Formula & Space group & System & Method & Calculated bandgap [eV] & experiment \\
\hline
IrRhSn & Pnma & - & SCAN & 0.00 & - \\
PtNi2Cu3 intermetallic & P-6m2 & (11-20) facet, 6.4 Å thick layer & DFT-HSE06 & 0.00 & - \\
InNbO4 & C2/m & (110) surface, 11.1 Å film & DFT-r2SCAN & 3.85 & - \\
Sc6As2S & C2/m & (010) facet, 7.4 Å thick layer & DFT-r2SCAN & 0.00 & - \\
Cs2PuO2Cl4 & C2/m & - & PBEsol+SOC & 0.27 & - \\
PdAuIn intermetallic & R-3m & (11-20) facet, 4.4 Å thick layer & DFT-PBEsol & 0.00 & - \\
MoTe2 & P21/m & sheet, 1 layer & HSE06+D3(BJ) & 0.00 & MoTe2 (1T', P21/m): optical gap 0.06 eV (monolayer, mechanically exfoliated, approximate, FTIR absorption) \\
barium strontium iridium sulfide (Ba7SrIr2S12) & R32 & - & DFT-HSE06 & 0.00 & - \\
Au2Cu3 intermetallic & R-3m & (0001) facet, 14.3 Å thick layer & DFT-r2SCAN & 0.00 & - \\
Sc5Bi intermetallic & Cmmm & (010) facet, 7.0 Å thick layer & HISS & 0.00 & - \\
MgCdZn2Si2O8 & Pm & - & DFT-PBEsol & 2.27 & - \\
TaMo2C & P63/mmc & - & DFT-HSE06 & 0.00 & - \\